{"compound": "tetragonal In5RuLa", "space_group": "P4/mmm", "method": "r2SCAN", "electron-phonon resistivity at 300 K [uOhm cm]": 19.5}
{"compound": "tetragonal SnNbTi2", "space_group": "P4/mmm", "method": "PBEsol", "electron-phonon resistivity at 300 K [uOhm cm]": 27.5}
{"compound": "orthorhombic InZnZr2", "space_group": "Cmmm", "method": "r2SCAN", "electron-phonon resistivity at 300 K [uOhm cm]": 26.4}
{"compound": "rhombohedral AlB", "space_group": "R-3m", "method": "r2SCAN", "electron-phonon resistivity at 300 K [uOhm cm]": 4.1}